| Formula | Space group | Case | Functional | Remark | Result |
|---|---|---|---|---|---|
| dinickel silicide | Pnma | vacancy-mediated Re diffusion, replacing nickel, paired with a nickel vacancy, b the shortest and c the longest axis | PBEsol on r2SCAN geometries | not checked against measurements; activation energies built on it missed their lab check | migration barrier (along [010]) 1.79 eV; upper bound on the migration barrier (within the (100) plane) 2.49 eV; upper bound on the migration barrier (in all three dimensions) 2.82 eV; top of the highest hop in which the guest moves (above the lowest guest-vacancy pair) 1.79 eV |
| zinc-blende GaAs | F-43m | B on Ga's site next to Ga on As's site, charge +1, spin 1/2, about Cs symmetry, nucleus: Ga with 4 As at 2.45 to 2.47 Å, 6.24 Å from the atom with the most spin, mean of 2 alike | r2SCAN on HSE06 geometries | probably depends on the cell's size; the isotropic part lacks core polarization; in a test radical the isotropic part was over 25% off the all-electron value | isotropic ⁶⁹Ga hyperfine coupling a 15.8 MHz; axial ⁶⁹Ga hyperfine coupling b (A∥ = a + 2b) 6.53 MHz |
| 2×1-reconstructed Ge(100) with OH and H sharing each dimer and no alternation of the OH side along the row | - | reaction O-H* + Zr(NMe2)4 → O-Zr(NMe2)3* + HNMe2 (first ligand exchange), surface supercell of 1.28 nm² | HSE06-D3(BJ)//r2SCAN+rVV10 with a ωB97M-V cluster correction | r2SCAN+rVV10 missed its lab check on barriers; no saddle was found; the barrier from the intact adsorbed state is unknown | overall barrier (largest rise from any state to a later one, desorption included) 0.98 eV |
| Cl/Ge(110) | - | neutral Se atom on Ge's site, surface supercell of 1.36 nm² | RPBE//r2SCAN+rVV10 | r2SCAN+rVV10 missed its lab check; includes the strain of a crowded layer; the dopant has lost some of that site's bonds | segregation energy from the sixth atomic layer to the second atomic layer (negative if favourable) -1.28 eV |
| amorphous In-Ga-Zn-O (In:Ga:Zn = 1:1:2) | - | O atom (bonded to 1 Ga and 2 Zn; 3.43 Å from the defect) at an O vacancy with one H 4.3 Å away (charge -1; as H on metal; the missing O was bonded to 2 In and 2 Zn; the metals nearest to the vacant site are In at 1.7 Å, Zn at 1.9 Å, Zn at 2.0 Å, Zn at 2.6 Å and Zn at 3.3 Å) | LAK on r2SCAN geometries | such values missed their lab check; a learned potential made the glass; it may ionize in a larger cell; metals trap two of the electrons, and in HSE06 such forms are almost never as stable as charge +1; includes a lasting rearrangement of the glass | quadrupole coupling C_Q of ¹⁷O 3.92 MHz |
| short-circuited TiN(111)/Hf0.5Zr0.5O2(001)/TiN(111) capacitor with a polar Pca2_1 film and Ti-terminated electrodes | - | 8 cation planes thick, ordered alloy, rock-salt TiN strained to fit the film, abrupt single-domain model, polarization counted from cubic fluorite, with 1/2 O removed and 1/2 F added for each outermost cation at its top interface, polarized away from the top interface | spin-polarized r2SCAN+rVV10 on geometries relaxed without spin | the same calculation in HSE06 missed its lab check; the film became distorted at an interface | electron barrier (interface that the polarization points away from) 0.93 eV; electron barrier (interface that the polarization points toward) 0.40 eV; hole barrier (interface that the polarization points away from) 3.65 eV; hole barrier (interface that the polarization points toward) 4.18 eV |
| diamond cubic Si | Fd-3m | Bi on Si's site next to Te on Si's site, charge 0, spin 1/2, about C3v symmetry, nucleus: Si with 4 Si at 2.36 Å, 4.48 Å from the atom with the most spin, mean of 3 alike, the lower in isotropic coupling's size of 2 such | r2SCAN on HSE06 geometries | probably depends on the cell's size; the isotropic part lacks core polarization | isotropic ²⁹Si hyperfine coupling a -14.0 MHz; axial ²⁹Si hyperfine coupling b (A∥ = a + 2b) -0.14 MHz |
| bare tetragonal SrTiO3(001), TiO2-ended | - | ordered monolayer of the alcohol C10H5F17O (R-OH → RO* + H*, R = 1H,1H,2H,2H-perfluorodecyl, H* on a surface anion), packing density 1.65 molecules/nm², 1 per supercell | r2SCAN+rVV10 on rev-vdW-DF2 geometries | this kind of calculation missed its lab check; such changes were mostly too negative | change in work function on coating (the step in the vacuum level, with no band bending) 0.05 eV |
| CH3O adsorbed on Mo(110) already carrying 8.9 Cl adatoms per square nanometre | - | A = 1.12 nm² | r2SCAN+rVV10//rev-vdW-DF2 | the same calculation in rev-vdW-DF2 missed its lab check on clean surfaces; the layer rearranges into a higher form than its reference, and a lower one may exist | formation energy (against CH4(g), H2O(g) and H2(g)) 0.29 eV; change in adsorption energy from the clean surface (positive if weaker) 0.86 eV |
| wurtzite AlN | P63mc | O on N's site next to Si on Al's site, charge -1, spin 1/2, about Cs symmetry, nucleus: Al with 4 N at 1.86 to 1.89 Å, 3.04 Å from the atom with the most spin, mean of 2 alike | HSE06 hybrid DFT | - | quadrupole coupling eQVzz/h of ²⁷Al 2.19 MHz; field-gradient asymmetry η 0.44; net spin on the atom (in its Voronoi cell) 0.005 electrons; net s spin on the atom (in its PAW sphere) 0.003 electrons; net p spin on the atom (in its PAW sphere) 0.002 electrons |
| Al2O3-on-germanium system with (001) substrate orientation | - | Ge dangling bond (backed by three Ge) with N in place of the Ge (charge -2; 1.2 Å into the Ge from the interface; nearest its centre are N at 0.0 Å, Ge at 1.9 Å and Ge at 1.9 Å) in a stack | PBEsol on HSE06 geometries | atoms' shifts narrowly missed their lab check; one small model of the interface | initial-state Ge 2p binding-energy shift caused by the defect (one atom 1.9 Å from the defect's centre, the lower in value of 2 sorts there) -0.14 eV; initial-state Ge 2p binding-energy shift caused by the defect (mean over 2 atoms 1.9 Å from the defect's centre, the higher in value of 2 sorts there) -0.06 eV; initial-state O 1s binding-energy shift caused by the defect (one atom 3.1 Å from the defect's centre) 0.12 eV; initial-state Ge 2p binding-energy shift caused by the defect (mean over 2 atoms 3.3 Å from the defect's centre) -0.29 eV; initial-state O 1s binding-energy shift caused by the defect (one atom 3.4 Å from the defect's centre) -0.21 eV; initial-state Ge 2p binding-energy shift caused by the defect (one atom 3.5 Å from the defect's centre) -0.21 eV |
| bare InP(110) | - | band of the Hf-Cl stretch of Cl bonded to Hf (one mode per cell) at the reacting site after the step HfCl4 → HfCl3* + Cl*, 1.5 nm² cell | DFT (PBEsol) | not checked against measurements; the product may have lower forms | infrared intensity (per cell, field normal to the surface) 25 km/mol |